When the reaction Al(iPr-amd)Cl2* → AlCl2* + iPr-amd* on Al/Cu-terminated η2-CuAl(001) (axes b < c < a) (iPr-amd: N,N'-diisopropylacetamidinate) is calculated with RPBE//rev-vdW-DF2 (remark: this method puts whole depositions too far uphill), the ΔE_rxn (species adsorbed separately) is -0.19 eV.
We ran optB88-vdW//rev-vdW-DF2 on the reaction HBr* → Br* + H* on Al-terminated γ-TiAl(110) precovered with 7.3 Br per nm² (1.37 nm² cell) (remark: not checked against measurements; the surface itself rearranges; an adsorbed state may be short-lived; the layer has a lower arrangement that the search missed; may include a further rebuilding of the surface) and found that its ΔE_rxn (species adsorbed separately) is -1.97 eV.
We ran r²SCAN+rVV10//rev-vdW-DF2 on the elementary step N2O* → N2* + O* on Cl-covered Mo(110) with 8.9 preadsorbed Cl atoms per nm² (1.12 nm² cell) (remark: not checked against measurements; the layer rearranges into a higher form than its reference, and a lower one may exist; an adsorbed state may be short-lived) and found that its ΔE_rxn (species adsorbed separately) is -2.91 eV.
We ran r²SCAN+rVV10 on the etch step (*NH)(*O)Si(OH)2 + H2O(g) → (*O)Si(OH)3 + *NH2 (H2O breaking the Si-N back bond, with a neighbouring group of the surface as the proton's relay; once the site has reacted with 1 H2O) on a-Si2N2O (1.7 NH2 nm⁻², 3.4 OH nm⁻², 3.4 NH nm⁻²) (at the Si that starts bonded to O at 1.62, O at 1.63, O at 1.66 and N at 1.71 Å, whose 1.71 Å bond breaks, 1.18 nm² cell) (remark: not checked against measurements; its edge-sharing tetrahedra may be unusually reactive; one patch of a glass that a learned potential made; one site of one small amorphous model; the surface is metastable, as it has a lower form) and found that its product energy relative to the separated reactants is 0.86 eV.
We ran rev-vdW-DF2 on r²SCAN+rVV10 geometries on the reaction P=O + HCl → P(Cl)-OH of one molecule with one P=O bond in borophosphosilicate glass with three B and two P to 14 Si (modelled as Si28B6P4O75) (at one 1.45 Å bond picked as typical, with the attacked P bonded to O at 1.45, O at 1.56, O at 1.56 and O at 1.58 Å, and the double bond's O to 1 P) (remark: the same calculation in r2SCAN+rVV10 missed its lab check on reaction energies; the glass is a bond-switching model; includes a lasting rearrangement of the glass) and found that its reaction energy ΔE referenced to the isolated molecule and the bare glass, negative if favorable is 0.68 eV.
We ran optB88-vdW//rev-vdW-DF2 on the reaction Ru(acac)3* + H* → Ru(acac)2* + Hacac* on Al/Ru-terminated RuAl(110) (Hacac: acetylacetone (enol), acac: acetylacetonate) (remark: this method puts whole depositions too far uphill) and found that its ΔE_rxn (species adsorbed separately) is -0.05 eV.
We ran RPBE//r²SCAN+rVV10 on the ligand transfer F* + Al(NMe2)3 → NMe2* + AlF(NMe2)2, which hands NMe2 to the added Al atom (originally bonded to 5 F) on α-AlF3(01-12) + 1 AlF3 (1.92 nm² cell) (remark: not checked against measurements; the product has a lower form) and found that its E_rxn, isolated reactants to isolated products is -0.09 eV.
We ran r²SCAN+rVV10//rev-vdW-DF2 on the reaction Ni(CH2CHCH2)* → Ni* + CH2CHCH2* on Al-terminated NiAl(100) (remark: this method puts whole depositions too far uphill) and found that its ΔE_rxn (species adsorbed separately) is 0.27 eV.
When the reaction Me* → CH2* + H* (ligand's decomposition on a metal; following CH4 → Me* + H) on uncovered Rh(111) surface (0.99 nm² cell) is calculated with RPBE//r²SCAN+rVV10 (remark: not checked against measurements; its electronic state is in doubt; r2SCAN+rVV10's magnetism here may be an artefact; the initial surface has a lower form), the energy of the products relative to the reactants is 0.04 eV.
When the etch step *WO2F + *F → WO2F2(g) (the W is an adatom, and takes F from the terrace) on W(110) with 0.9×10¹⁴ F/cm² on its terrace (1.13 nm² cell) is calculated with r²SCAN+rVV10 (remark: not checked against measurements), the energy of reaction to the adsorbed products, desorption energy not included is -0.02 eV and the E_des of the gaseous product is 4.39 eV.
We ran RPBE//rev-vdW-DF2 on the reaction Pt(Cp)* → Pt* + (Cp)* on Pt(111) (remark: this method puts whole depositions too far uphill) and found that its ΔE_rxn (species adsorbed separately) is 0.80 eV.
When the reaction CH2NH* → CH2N* + H* on Sc/Si-terminated ScSi(010) (axes c < a < b) is calculated with optB88-vdW//rev-vdW-DF2 (remark: not checked against measurements), the ΔE_rxn (species adsorbed separately) is -0.24 eV.